Cs2Zn2Te5 (C2/m), element: Te by DFT-r2SCAN → avg. screening shift (Te 3d5/2) 0.80 eV
PbAl3Te4 (P-3m1), element: Te by DFT-r2SCAN → avg. screening shift (Te 3d5/2) 0.89 eV